[r²SCAN+rVV10] bare Cu(111), SiH3(NSi2H6) adsorbed on a full inhibitor layer of aniline (bound by aniline → C6H6N* + ½ H2; 5.4 per nm²), less one molecule per cell,, 1.48 nm² cell (remark: not checked against measurements): adsorption energy of the intact molecule, negative when bound = -0.33 eV
[r²SCAN+rVV10] amorphous HfO2 surface with an OH density of 6.7 nm⁻², (cyclopentadienyl)tris(dimethylamido)hafnium adsorbed on a full inhibitor layer of 1-octanethiol (bound by OctSH + OH* → C8H17S* + H2O; 4.2 per nm²), surface cell area 1.19 nm² (remark: not checked against measurements; one patch of a glass that a learned potential made): adsorption energy of the intact molecule, negative when bound = -0.71 eV
[optB88-vdW//r²SCAN+rVV10] adsorbate-free (010) face of NiSi (Miller indices referred to the Pnma cell with b shortest), tricarbonyl(trimethylenemethane)ruthenium adsorbed on a full inhibitor layer of butanethiol (bound by BuSH → C4H9S* + H*; 4.4 per nm²), surface cell area 1.13 nm² (remark: not checked against measurements; the slab has a lower form): adsorption energy of the intact molecule, negative when bound = -0.76 eV
[r²SCAN+rVV10] clean TiSi2(001) with the C54 structure, H2 adsorbed on a full inhibitor layer of ethanol (bound by EtOH → C2H5O* + H*; 5.1 per nm²), surface cell area 1.57 nm² (remark: this method missed its lab check on layers' densities and losses; the reference surface relaxed to a lower form; the slab has a lower form): adsorption energy of the intact molecule, negative when bound = -0.04 eV
[RPBE//r²SCAN+rVV10] clean TiN(100), H2O adsorbed on a full inhibitor layer of butylphosphonic acid (bound by BuPO3H2 → PC4H10O3* + ½ H2; 5.6 per nm²), surface cell area 1.78 nm² (remark: r2SCAN+rVV10 missed its lab check on layers' densities and losses; its electronic state is in doubt): adsorption energy of the intact molecule, negative when bound = 0.06 eV
[HSE06-D3(BJ)//r²SCAN+rVV10] amorphous SiO2 surface with an OH density of 4.1 nm⁻², TiI4 adsorbed on a full inhibitor layer of (dimethylamino)trimethylsilane (bound by SiMe3(NMe2) + H* → SiC3H9* + C2H7N; 2.8 per nm²), surface cell area 1.45 nm² (remark: not checked against measurements; one patch of a glass that a learned potential made; the slab has a lower form): adsorption energy of the intact molecule, negative when bound = -0.70 eV
[r²SCAN+rVV10] bare Mo(110), MoF6 adsorbed on a full inhibitor layer of (dimethylamino)trimethylsilane (bound by SiMe3(NMe2) → SiC5H14N* + ½ H2; 2.0 per nm²), less one molecule per cell,, 1.54 nm² cell (remark: not checked against measurements): adsorption energy of the intact molecule, negative when bound = -4.02 eV
[r²SCAN+rVV10] amorphous MoO3 with 4.1 OH per nm² (a model of molybdenum's native oxide), bis(ethylcyclopentadienyl)ruthenium adsorbed on a full inhibitor layer of 3-hexyne (bound by hexyne + H* → C6H11*; 2.7 per nm²), 1.46 nm² cell (remark: not checked against measurements; one patch of a glass that a learned potential made): adsorption energy of the intact molecule, negative when bound = -0.68 eV